Computed values

We ran PBE+D3 on a neutral Va_{Sb} center in trigonal Ga2InSbAs2 (space group P3m1) (24-atom cell, from the pure elements) and found that its formation energy is 2.5 eV.